We ran r2SCAN+U on NaFe₂SbO₆ [Pbcm] and found that its modulus of elasticity in shear is 68 GPa and its E-modulus is 177 GPa.